Within r2SCAN+rVV10, antipolar orthorhombic HfO₂ (Pbca) with 3.12 cat.% La, 3.12 cat.% Al and charge-compensating oxygen vacancies (1.56% of O sites) (σ = 0, single SQS configuration, Hf₃₀LaAlO₆₃) (remark: not checked against measurements) is found to have a shortest edge of the pseudocubic cell of 4.991 Å, a middle edge of the pseudocubic cell of 5.056 Å and a longest edge of the pseudocubic cell of 5.215 Å.

the (010) 180° DW in polar Pca21-phase ZrO₂ (reversed tetragonal pattern, in-register polar layers, locally Pbca, under +1% biaxial strain across the polar axis) was studied in HSE06 on r2SCAN+rVV10 geometries (remark: not checked against measurements), where its wall energy equals 24.9 mJ/m² and its barrier for the whole wall to move one step (with oxygen crossing the cation plane) equals 240.2 mJ/m².

Within harmonic transition-state theory on rev-vdW-DF2, Al(CH₃)* → Al* + CH₃* on Rh(111) (remark: this method missed its lab check on barriers) is found to have a log10 of the forward rate constant in s⁻¹ (200 °C) of 1.8, a log10 of the forward rate constant in s⁻¹ (300 °C) of 3.5, a log10 of the forward rate constant in s⁻¹ (400 °C) of 4.7 and a log10 of the backward rate constant in s⁻¹ (300 °C, per site at unit coverages) of 9.2.

Within rev-vdW-DF2, an ordered monolayer of the sulfonic acid C6H6O3S (R-SO3H → RSO3* + ½ H2, R = phenyl) on clean W(110) (grafting density 4.72 molecules/nm², 2 per simulation cell) (remark: this kind of calculation missed its lab check; such tilts were far too large) is found to have a mean tilt of the tails from the surface normal of 1 degrees.

The etch step (*O)Si(CH3)3 + HF(g) + NH3(g) → (*O)SiF(CH3)2 + CH4(g) + NH3(g) (HF replacing CH3, with NH3 as the proton's relay) on α-cristobalite SiO2(101) with 2.4 OSiMe3 and 2.4 OH per nm² (1.63 nm² cell) was studied in r2SCAN+rVV10, where its lower bound on the transition state's imaginary frequency equals 964 cm-1.

thermal atomic layer deposition of Mo on the (110) face of molybdenum from dicarbonyl(η5-cyclopentadienyl)nitrosylmolybdenum and then CH₃CH₂OH (doses: 10 Pa for 2 s then 100 Pa for 10 s, with 5 s purges) was studied in a mean-field microkinetic model on optB88-vdW//rev-vdW-DF2 (worse than guessing on published processes) (remark: this model missed its lab check; the model has no sink for the precursor's carbon, so any that stays limits growth; no growth of Mo, with solid C favoured; that may be false, as this functional puts deposition too far uphill), where its net Mo growth per cycle (100 °C) equals 0.00 atoms/nm², its net Mo growth per cycle (200 °C) equals 0.00 atoms/nm², its net Mo growth per cycle (300 °C) equals 0.00 atoms/nm² and its net Mo growth per cycle (400 °C) equals 0.00 atoms/nm².

the gas-phase protolysis MoH2Cp2 + N2H4 → MoH2(NH2NH)Cp + CpH was studied in PBE0-D3(BJ)//ωB97X-D3(BJ) (remark: the same calculation in ωB97M-V missed its lab check on activation energies), where its activation enthalpy at 298 K (from separated reactants, singlet path) equals 147.6 kJ/mol.

Within r2SCAN-D4//ωB97X-D3(BJ), the oxidative addition Ru(CO)₄(g) + CH₃CH₂I(g) → Ru(C₂H₅)I(CO)₄(g) (remark: the same calculation in ωB97M-V missed its lab check on transition metals' reaction enthalpies) is found to have a reaction enthalpy at 298 K of -145.1 kJ/mol.

Within r2SCAN, an O atom (bonded to 2 In, 1 Ga and 1 Zn; 2.67 Å from the defect) at an O vacancy holding two H (charge +2; as one H on metal and a hydroxyl; the missing O was bonded to 4 In; nearest metals In at 2.0 Å, In at 2.2 Å, In at 2.3 Å, In at 2.5 Å and Ga at 3.5 Å) in amorphous In-Ga-Zn oxide (In:Ga:Zn = 3:1:2) (remark: such values missed their lab check; a learned potential made the glass; includes a lasting rearrangement of the glass; the sign means little, as η is near 1) is found to have a quadrupole coupling C_Q of ¹⁷O of -3.68 MHz and a field-gradient asymmetry η of 0.95.

An In atom (neighbours O at 2.10, 2.18, 2.26 and 2.28 Å; H at 1.73 Å; nearest metal Zn at 3.05 Å; 1.73 Å from the defect) at an O vacancy holding two H (charge 0; as two H on metals; the missing O was bonded to 1 In, 1 Ga and 2 Zn; nearest metals Zn at 2.0 Å, Zn at 2.0 Å, Ga at 2.5 Å, In at 2.8 Å and Zn at 3.1 Å) in amorphous In-Ga-Zn-O (In:Ga:Zn = 2:1:2) was studied in LAK on r2SCAN geometries (remark: such values missed their lab check, which had only other elements; a learned potential made the glass; includes a lasting rearrangement of the glass), where its quadrupole coupling C_Q of ¹¹⁵In equals -465 MHz and its field-gradient asymmetry η equals 0.49.

Within PBEsol on r2SCAN geometries, Ni diffusion via vacancies in Ta in Im-3m, No. 229 (on the Ta sublattice, in a pair with one Ta vacancy) (remark: not checked against measurements) is found to have a migration barrier (in all three dimensions) of 1.38 eV, a top of the highest hop in which the guest moves (above the lowest guest-vacancy pair) of 1.38 eV and a solute-vacancy binding energy (positive if they attract) of 0.40 eV.

the second transition state in the aqueous cleavage of the Si-N bond of Si(CH2SiH3)(OH)2-NHSiH3 (a cluster model of SiCN) by OH⁻ (3 further explicit waters, etchant at 1 mol/L, associative path; at this point: Si-N breaks and H transfer) was studied in B3LYP-D4/C-PCM, where its Si-N distance (bond to the leaving group) equals 1.981 Å and its magnitude of the imaginary frequency equals 1094 cm-1.

Within HSE06, Znᵢ migration in monoclinic Ga₂O₃ (path: the lowest for long-range travel along one line, charge +2) (remark: a rival form or path lies close; an unconfirmed saddle; not checked against measurements) is found to have a migration volume (positive if pressure raises the barrier) of -3.4 Å³, a slope of the migration barrier with tensile biaxial strain in the (001) plane of -72 meV/% and a slope of the migration barrier with tensile strain under uniaxial stress along [100] of -27 meV/%.

Within r2SCAN, polar orthorhombic (Pca21) HfO2 with Pb on 6.25% of the cation sites and compensating vacancies on 3.12% of the O sites (stress-free, one quasi-random Hf30Pb2O62 cell, uniform polarization reversal with the polar and spacer layers swapping roles) (remark: not checked against measurements) is found to have a switching barrier of 78.9 meV per formula unit, an energy of the reversed state relative to the start, with the dopants left in place of 54.6 meV per formula unit and a spontaneous polarization (half the charge switched along c) of 44.7 μC/cm².

Within optB88-vdW//r2SCAN+rVV10, the reaction [C2H3O2]* + HfCp2Me2 → Me* + [C2H3O2]Hf(C5H5)2Me* (HfCp2Me2 = bis(cyclopentadienyl)dimethylhafnium) at a full inhibitor layer of acetic acid (bound by AcOH + OH* → C2H3O2* + H2O; 6.7 per nm²) on amorphous HfO2 with 6.7 OH per nm² (1.19 nm² cell) (remark: not checked against measurements; from a constrained structure, not a true saddle; one patch of a glass that a learned potential made) is found to have a transition-state energy (relative to the separated reactants) of 0.81 eV and an activation barrier (from the adsorbed state) of 1.82 eV.

Ag on In's site in ZnInGaO4 in R3m was studied in DD-RSH-CAM, where its highest stable charge equals 2 e and its lowest stable charge equals -2 e.

Within rev-vdW-DF2//r2SCAN+rVV10, the reaction H(g) + NH2* → NH* + H2(g) (abstraction by a radical) at a surface C atom on 4H-SiC(000-1) (rest of the surface covered with H) (with H bonded to a neighboring C, cell area 0.98 nm²) (remark: r2SCAN+rVV10 missed its lab check on barriers; no saddle was found) is found to have an overall barrier (largest rise from any state to a later one, desorption included) of 0.08 eV.

Within ωB97M-V//ωB97X-D3(BJ), the gas-phase ion-pair formation e⁻ + BH3(py) → BH2(py)⁺ + H⁻ + e⁻ (py: pyridine) (remark: not checked against measurements) is found to have a thermochemical threshold energy at 0 K of 8.23 eV.

Within r2SCAN, a Ga atom (bonded to 6 O; 3.16 Å from the defect) at interstitial H (charge +1; as a hydroxyl; nearest metals Ga at 2.4 Å, Zn at 2.6 Å, In at 2.7 Å, Ga at 2.8 Å and In at 2.9 Å) in amorphous In-Ga-Zn-O (In:Ga:Zn = 2:2:1) (remark: such values missed their lab check; a learned potential made the glass) is found to have a quadrupole coupling C_Q of ⁷¹Ga of -3.1 MHz and a field-gradient asymmetry η of 0.47.

Within HSE06 ΔSCF on r2SCAN geometries, F in an interstitial position neighboring a substitutional Pt dopant in diamond cubic Si (charge +1, atom: Si with 1 F at 1.63 Å and 3 Si at 2.33 Å, 1.6 Å from the defect) (remark: such values missed their lab check; one k-point can split like atoms by about 0.3 eV; the frozen core may make Si's shifts 10 to 20% too large) is found to have a core-level Si 2p binding-energy shift (relative to the perfect crystal) of 1.16 eV.

Within r2SCAN+rVV10, Hf₀.₅Zr₀.₅O₂:Y (Pca2₁, 18.8% cation-site substitution, 4.69% of O sites vacant for charge balance) (cell and ions relaxed to zero stress, single Hf₁₃Zr₁₃Y₆O₆₁ SQS cell, single-domain state, 1 along the long axis, 3 along P measured from the fluorite phase) (remark: not checked against measurements; the polar phase is strongly distorted; a more distorted form of the stress-free polar phase is lower; functionals disagree widely) is found to have a piezoelectric constant e33 of -0.71 C/m².

one Cu atom on free-standing monolayer 1H-MoSe2 with a vacancy of one Mo and all its six Se neighbours (where it lands, in a periodic sheet of 74 atoms) was studied in HSE06+rVV10 on r2SCAN+rVV10 geometries (remark: the spin state depends on the k-mesh), where its highest filled level relative to the vacuum (on the atom's side) equals -5.74 eV and its lowest empty level relative to the vacuum (on the atom's side) equals -5.17 eV.

the gas-phase silylation reaction CuCl + SiHCl₃ → Cu(SiCl₃) + HCl was studied in transition-state theory with Eckart tunneling on CCSD(T)//ωB97X-D3(BJ) (remark: not checked against measurements; its basis overbinds saddles with such heavy atoms, so the barrier is probably too low), where its log10 of the rate constant in cm³ molecule⁻¹ s⁻¹ (100 °C, high-pressure limit) equals -24.8, its log10 of the rate constant in cm³ molecule⁻¹ s⁻¹ (200 °C, high-pressure limit) equals -22.3, its log10 of the rate constant in cm³ molecule⁻¹ s⁻¹ (300 °C, high-pressure limit) equals -20.6 and its log10 of the rate constant in cm³ molecule⁻¹ s⁻¹ (400 °C, high-pressure limit) equals -19.4.

La,W-codoped polar orthorhombic HfO₂ (Pca2₁) with 6.25% La and 3.12% W on the cation sites (stress-free, single Hf₂₉La₂WO₆₄ special quasirandom structure, collective polarization reversal through the nonpolar tetragonal intermediate) was studied in PBEsol (remark: the same calculation in r2SCAN+rVV10 missed its lab check; real films switch at far lower fields), where its intrinsic coercive field from the path's steepest slope (forward) equals 11.8 MV/cm and its intrinsic coercive field from the path's steepest slope (backward) equals 13.4 MV/cm.

the gas-phase dissociative ionization e⁻ + Si(NH3) → Si + NH3⁺ + 2 e⁻ was studied in r2SCAN-D4//ωB97X-D3(BJ) (remark: not checked against measurements), where its thermochemical threshold energy at 0 K equals 11.02 eV.

Within r2SCAN on r2SCAN+rVV10 geometries, the reaction Si-O + NH3 → Si-NH2 + H-O of one molecule with one Si-O bond in glassy MgSiO₃ (at a single typical bond 1.62 Å long, where the attacked silicon has 4 Si–O bonds and the leaving oxygen has 1 O–Si and 3 O–Mg bonds, the reacting one at 80°, 128° and 139° to the others) (remark: not checked against measurements; a learned potential made the glass; other bonds change too; the search is unsure in glasses with a metal; counted from a lower form of the glass) is found to have an energy of the molecule beside the bond before it reacts (relative to the free gas and the empty glass) of 1.19 eV.

O-precovered Ru(0001) (9.8 O per nm²) with adsorbed CCHCHCHC (A = 1.02 nm²) was studied in RPBE//rev-vdW-DF2 (remark: the same calculation in rev-vdW-DF2 missed its lab check on clean surfaces), where its formation energy (against CH4(g) and H2(g)) equals 7.26 eV and its change in adsorption energy from the clean surface (positive if weaker) equals 1.66 eV.

InGaZnO₄ (space group R3m) doped with 3.1×10²¹ cm⁻³ Zr on 25% of the Zn sites (layered Ga/Zn ordering, periodically repeated neutral impurities, r2SCAN lattice of the pure host crystal, spin-orbit coupling not included) was studied in HSE06 on r2SCAN geometries (remark: this method missed its lab check), where its calculated change in the band gap (undoped host with as many electrons in jellium) equals -0.433 eV, its rise of the absorption edge (undoped host with as many electrons in jellium) equals 2.531 eV, its optical effective mass (undoped host with as many electrons in jellium) equals 0.707 m_e and its unscreened plasma energy (undoped host with as many electrons in jellium) equals 3.46 eV.

Within PBE0-D3(BJ)//ωB97X-D3(BJ), the gas-phase ligand exchange In(CH3)3 + SiH2I2 → In(CH3)2I + SiH2ICH3 (remark: not checked against measurements) is found to have an activation enthalpy at 298 K (from separated reactants, singlet path) of 54.4 kJ/mol.

Within r2SCAN, Cu on Si's site in RuSi in Pm-3m is found to have a relaxation volume (216-site supercell) of -1.2 Å³, a distance from the defect atom to the nearest Ru atom of 2.59 Å and a Bader charge of the Cu defect atom of 0.20 e.

SiCl₃CH₃* → SiCl₂CH₃* + Cl* on Ni(111) was studied in RPBE//rev-vdW-DF2, where its energy of the transition state relative to the gas-phase reactant equals 1.29 eV.

the reaction Ir(MeCp)(chd)* → Ir(chd)* + (MeCp)* on Ir(211) (chd: 1,3-cyclohexadiene) was studied in rev-vdW-DF2 (remark: this method missed its lab check), where its activation barrier from the adsorbed reactant equals 0.85 eV and its energy of the transition state relative to the gas-phase reactant equals -4.05 eV.